TiWO$_5$ (space group Pmc2$_1$)
functional: TPSS
remark: doubtful
harmonic mean of the directional hole effective masses: 1.781 m_e

Y2O3 (space group R-3c), +1.5% biaxial strain in the (0001) plane
functional: GLLB-SC
remark: doubtful
harmonic mean of the directional hole effective masses: 3.127 m_e

Sb$_2$Se$_3$ (space group Pnma), (100) biaxial strain, ε = +1.5%
functional: PBE+D3(BJ)
harmonic mean of the directional hole effective masses: 0.456 m_e
E$_{strained}$ − E$_{unstrained}$: 2.863 meV per atom
average in-plane stress (tensile positive): 1.164 GPa

rock-salt NaH, -2.4% axial strain in the [001] direction
functional: DFT-LDA
remark: doubtful
harmonic mean of the directional hole effective masses: 1.354 m_e